Computed values

AlN, layered hexagonal, buckling suppressed by constraint, Yb dopant on 4.17% of cation sites, cell and ions relaxed to zero stress, single Al46Yb2N48 SQS cell | LDA (remark: not checked against measurements) | lattice parameter a 3.302 angstrom | cell parameter c 4.143 angstrom
NiAl [Pm-3m], free-standing 0.72 nm thick (100) film, 5 atomic layers, both faces Al-terminated, with 6.1 Cl atoms/nm² adsorbed in an ordered layer on the top face, 300 K, current along [010] | r2SCAN (remark: not checked against measurements; for the clean film: a slightly lower magnetic state may exist) | G_bal/G_bal,clean along the same crystal direction 0.633
pair of neutral Cu and Mo atoms in vacuum, for the lowest state found, signed by the polarity of the molybdenum end | scalar-relativistic r²SCAN | permanent dipole moment (PDM) at R = 0.3 Å -0.28 D | permanent dipole moment (PDM) at R = 0.35 Å -0.20 D | permanent dipole moment (PDM) at R = 0.4 Å 0.78 D | permanent dipole moment (PDM) at R = 0.45 Å 0.95 D | permanent dipole moment (PDM) at R = 0.5 Å 1.34 D | permanent dipole moment (PDM) at R = 0.6 Å 3.62 D
the reaction CH3CH2CHC* → CH3CHCHC* + H* on Ni/Si-terminated NiSi(111) | optB88-vdW//rev-vdW-DF2 (remark: the same calculation in rev-vdW-DF2 missed its lab check) | activation energy (Ea) relative to the adsorbed reactant state 1.21 eV
NH2/NH-terminated amorphous Si3N4 (4.3 NH2/nm², 4.3 NH/nm²), reaction [C6H5S]* + MoO2Cl2 → Cl* + [C6H5S]MoO2Cl at a full inhibitor layer of benzenethiol (bound by PhSH + NH2* → C6H5S* + NH3; 3.4 per nm²), less one molecule per cell,, 1.16 nm² periodic slab, gas held at 10 Pa | transition-state theory on HSE06-D3(BJ)//r²SCAN+rVV10 (remark: not checked against measurements; its edge-sharing tetrahedra may be unusually reactive; one patch of a glass that a learned potential made; the slab has a lower form; with estimated vibrations) | log k (base 10, k in s⁻¹) for the surface reaction from the adsorbed state at 400 °C -4.1
solid-to-gas conversion of 1/2 Sn2F4 into SnF2, molecules joined by long bonds, space group C2/c, 4 formula units per primitive cell | rev-vdW-DF2 (remark: this method missed its lab check on differences between like compounds; probably too high, as the crystal has no thermal expansion or disorder) | entropy change on sublimation at 298 K and 1 bar 176 J/(mol K)
BH2* dissociation to BH* + H* at the (111) surface of iridium | non-spin-polarized r²SCAN+rVV10//rev-vdW-DF2 (remark: the same calculation in rev-vdW-DF2 missed its lab check; these minima needn't be the lowest) | forward reaction barrier relative to the local minimum directly before the TS 0.031 eV | reverse barrier height measured from the first local minimum past the saddle point 0.437 eV
Lu,Ta-codoped polar orthorhombic Hf0.5Zr0.5O2 (Pca2₁) with 6.25% Lu and 6.25% Ta on the cation sites, cell and ions relaxed to zero stress, single Hf14Zr14Lu2Ta2O64 SQS cell | r²SCAN+rVV10 | one third of the trace of the static dielectric tensor at fixed strain 23.1 | static relative permittivity εr along the long axis a at constant strain 20.4 | clamped static relative permittivity along b 25.3 | low-frequency dielectric constant along [001], the polar axis, at constant strain 23.8
pair of neutral Mg and Ta atoms in vacuum, lowest-energy spin-unrestricted solution found | scalar-relativistic r²SCAN | ⟨S²⟩ at 2 Å 8.77 | ⟨S²⟩ at 2.2 Å 8.76 | ⟨S²⟩ at 2.4 Å 8.77 | ⟨S²⟩ at 2.6 Å 8.77
a-InGaZnO (In:Ga:Zn = 1:1:2), O atom (bonded to 1 In and 3 Zn; 3.03 Å from the defect) at an O vacancy (charge +2; the missing O was bonded to 1 In and 2 Ga; nearest metals In at 2.2 Å, Ga at 3.0 Å, Ga at 3.0 Å, Zn at 3.1 Å and Ga at 3.4 Å) | HSE06 on r²SCAN geometries (remark: such values missed their lab check; a learned potential made the glass) | ¹⁷O QCC (C_Q) -1.71 MHz
the reaction MoOCl4* → MoCl4* + O* on Si-terminated tetragonal MoSi2(112) precovered with 19.4 Mo per nm², 1.24 nm² cell | harmonic transition-state theory on r²SCAN+rVV10//rev-vdW-DF2 (remark: the same calculation in rev-vdW-DF2 missed its lab check on clean surfaces' barriers; the surface itself rearranges; the layer rearranges into a lower form than its reference; an adsorbed state may be short-lived; it may split as it lands; the barrier may be far too high, as the path may not begin at the reactant's lowest pose; only an estimate, as no saddle converged; may be too fast, as any rise to the separated fragments isn't counted) | decadic logarithm of the forward rate coefficient in s⁻¹ at 200 °C 8.6 | decadic logarithm of the forward rate coefficient in s⁻¹ at 300 °C 9.4 | decadic logarithm of the forward rate coefficient in s⁻¹ at 400 °C 9.9
α-titanium, substitutional Ta (TaTi) | RPBE (remark: the same calculation in PBEsol missed its lab check) | trace of the relaxation volume tensor 1.0 Å³ | biaxial strain coefficient of the formation energy, (001) plane, tensile strain positive 5 meV/% | strain derivative of the defect formation energy under uniaxial tension along [100] 1 meV/%
diamond-cubic Ge [Fd-3m], vacancy of Ge next to interstitial H, net spin 0 μB at charge -1 and 1 μB at charge -2 | HISS (remark: the spin is unsure; such values missed their lab check) | lattice relaxation energy in charge state -1, starting from the relaxed structure of charge state -2 0.08 eV | Huang–Rhys factor S for relaxation in charge state -1 from the geometry of charge state -2 8.2 | 1D effective phonon energy ħΩ, charge -1, -1/-2 CCD 10 meV | lattice relaxation energy in charge state -2, starting from the relaxed structure of charge state -1 0.11 eV | Huang–Rhys factor S for relaxation in charge state -2 from the geometry of charge state -1 10 | 1D effective phonon energy ħΩ, charge -2, -1/-2 CCD 11 meV
amorphous SiO2 with 4.1 OH/nm², reaction MoOF4 → MoOF3* + F* at a full inhibitor layer of bis(dimethylamino)dimethylsilane (bound by SiMe2(NMe2)2 + H* → SiC4H12N* + C2H7N; 2.1 per nm²), 1.45 nm² periodic slab, gas held at 10 Pa | transition-state theory on optB88-vdW//r²SCAN+rVV10 (remark: not checked against measurements; a product has no bond to the surface, and might desorb; from a constrained structure, not a true saddle; one patch of a glass that a learned potential made; the product can fall back, so it assumes a further step that takes 1 s; the slab has a lower form; with estimated vibrations) | log10 of the net rate per site in s⁻¹ at 250 °C, ignoring competing reactions -6.9 | log10 of the net rate per site in s⁻¹ at 400 °C, ignoring competing reactions -8.0 | log10 of the net rate per site in s⁻¹ at 550 °C, ignoring competing reactions -9.0
crystalline silicon (Fd-3m) with 7.7×10²⁰ cm⁻³ of indium impurities occupying 1.56% of the lattice sites, periodic charge-neutral doping, pristine r2SCAN lattice constants, SOC not included | TASK on r²SCAN geometries (remark: not checked against measurements) | hole Fermi energy (Ev − EF) with the acceptors replaced by host atoms and their holes compensated by jellium 0.290 eV
TiO(OH) + OH dissociation channel of the isolated TiO(OH)2 molecule | PBE0-D3(BJ)//ωB97X-D3(BJ) (remark: not checked against measurements) | ΔE_diss(0 K) 5.14 eV
w-AlN:Sc with Sc at 25% of cation sites, (0001) film, equibiaxial strain -2%, one SQS realization, cell contents Al36Sc12N48 | r2SCAN (remark: the same calculation in r2SCAN+rVV10 missed its lab check) | electromechanical coupling coefficient k_t² 7.9 %
O_i in a-InGaZnO4 (quench rate 270 K/ps), site relaxing to a peroxide at q = 0, first O: d(O–Zn) = 1.94, 1.98 Å, second O: d(O–Zn) = 1.93 Å, d(O–In) = 2.15 Å | HSE06 (remark: a learned potential made the glass; not checked against measurements, and a related check on crystals missed; the RPA puts such levels lower in energy; one site in one model) | charge-state transition level (0/−2) under the CBM 0.70 eV
clean W(110), reaction Mo(CO)6 → Mo(CO)5* + CO* at a full inhibitor layer of trimethylamine (bound by NMe3 → C3H8N* + ½ H2; 3.4 per nm²), A = 1.48 nm² per cell | r²SCAN+rVV10 (remark: not checked against measurements; other bonds change too; the inhibitors move aside, over an unknown barrier) | adsorbed-product state energy with respect to the isolated reactants -4.46 eV
crystalline germanium (Fd-3m) with 8.1×10²⁰ cm⁻³ of tellurium impurities occupying 1.85% of the lattice sites, periodic charge-neutral doping, pristine r2SCAN lattice constants, SOC not included, using the L-valley conduction band edge | TASK on r²SCAN geometries (remark: not checked against measurements) | conduction band edge shift ΔEc on doping (lowest split level) -0.204 eV | spectral weight of the lowest level of the split conduction band edge 85 % | change in energy on doping of the second-lowest level arising from the conduction band edge splitting 0.357 eV | spectral weight of the second-lowest level of the split conduction band edge 12 %
a free-standing (101) film of 16 cation layers cut from polar orthorhombic (Pca21) ZrO2, polar axis c, bare, faces named by its polarization as cut | PBEsol on r²SCAN+rVV10 geometries (remark: not checked against measurements) | energy of the parent bulk crystal relative to the bulk monoclinic (P21/c) phase 52.3 meV per cation
pair of neutral H and Ne atoms in vacuum, most stable electronic state found, E = 0 for the dissociated atoms | scalar-relativistic MP2 (remark: not checked against measurements) | interaction energy at a separation of 0.6 Å 14.07 eV | interaction energy at a separation of 0.7 Å 8.869 eV | interaction energy at a separation of 0.8 Å 6.260 eV | interaction energy at a separation of 0.9 Å 4.723 eV | interaction energy at a separation of 1 Å 3.627 eV | interaction energy at a separation of 1.1 Å 2.767 eV
reaction Ti(N(CH3)2)(Cp)* → Ti(Cp)* + N(CH3)2* on Si-terminated C54-TiSi2(111) | rev-vdW-DF2 (remark: this method missed its lab check) | activation energy (Ea) relative to the adsorbed reactant state 0.46 eV
reaction MgClI(g) + e⁻ → MgCl⁺(g) + I(g) + 2e⁻ | PBE0-D3(BJ)//ωB97X-D3(BJ) (remark: not checked against measurements) | thermochemical threshold Eth(0 K) 11.15 eV
cobalt disilicide [#225], suspended (110)-oriented film, 0.75 nm in thickness,, 4 layers of atoms, upper face decorated with ordered nitrogen adatoms at an areal density of 5 nm⁻² | r2SCAN (remark: not checked against measurements) | surface binding energy per adsorbed N atom with respect to ½ N2 (negative if favourable, not ZPE-corrected) -0.06 eV
GaP(001)-2×2:H, reaction Zn(CH3)2(g) + H* → ZnCH3* + CH4(g) (exchange with a surface group; the molecule's C atom bonds to the surface group's H atom, and the rest of the molecule stays on the surface) at a surface P atom, one H per dimer, 1.18 nm² cell | RPBE//r²SCAN+rVV10 (remark: not checked against measurements) | barrier height referenced to the adsorbed state 0.90 eV | transition-state energy relative to the separated reactants 1.27 eV | reverse barrier height with respect to the products in their adsorbed state 2.14 eV | Ea,overall incl. desorption (largest energy increase from any state to a later one) 1.27 eV
In at the Σ9 symmetric tilt grain boundary with [1-10] tilt axis and (221) habit plane in fcc Cu, on a Cu site at a distance of 3.4 Å from the grain boundary plane, 1 solute atom per 0.77 nm² of boundary | r2SCAN (remark: this method missed its lab check) | ΔE_seg (bulk Cu substitutional reference, negative = exothermic segregation) -0.04 eV
tetragonal rutile tin(IV) oxide, H in an interstitial position (H(i)), q = +1, defect density 1×10²⁰ cm⁻³, without phonon-carrier scattering, orientational average | r²SCAN + T-matrix and Boltzmann transport (remark: this method missed its lab check on dopants that give free carriers; the defect's scattering is probably a little low) | 300 K lattice thermal conductivity with phonon MFPs boundary-limited to 20 nm 11.2 W m⁻¹ K⁻¹ | 300 K lattice thermal conductivity with phonon MFPs boundary-limited to 100 nm 21.1 W m⁻¹ K⁻¹ | 300 K lattice thermal conductivity with phonon MFPs boundary-limited to 1000 nm 33.2 W m⁻¹ K⁻¹
hydroxylated α-Al2O3 (0001) facet with bridge-bonded OH at a surface concentration of 15.3/nm², Ga atom (bonded to 3 Cl, and to O of the surface) of intact adsorbed GaCl3, coverage 0.73 × 10¹⁴ cm⁻² | r²SCAN ΔSCF on r²SCAN+rVV10 geometries (remark: its lab check passed, but had no case like this; its calibration, in a metal, may not carry over) | Ga 2p3/2 binding energy (referenced to the vacuum level of the adsorbate-free surface, calibrated to one measured line) 1123.21 eV
Al-terminated θ-CuAl2(110) / one sheet of h-BN / Al-terminated θ-CuAl2(110) junction, stacking order bottom→top, 1:4:1 surface-cell matching, strains up to 2.2%, each layer's close-packed direction rotated by 28°, then 28°, relative to the one beneath, sheet aligned by its zigzag rows | r²SCAN+rVV10 (remark: the same calculation in r2SCAN missed its lab check; an idealized interface) | work of adhesion (between the h-BN and the upper CuAl2) 0.42 J/m²
the reaction CH2CHCCH2O* → CHCHCCH2O* + H* on Ru(10-15) | r²SCAN+rVV10//rev-vdW-DF2 (remark: not checked against measurements) | reaction energy at infinite separation of the adsorbed species -0.44 eV
monoclinic ZrO2 of space group P21/c doped with Y (12.5% of cation sites) and Ge (6.25% of cation sites), compensated by vacancies on 3.12% of O sites, cell and ions relaxed to zero stress, single Zr26Y4Ge2O62 SQS cell | r2SCAN (remark: not checked against measurements) | ⟨ε∞⟩ 4.62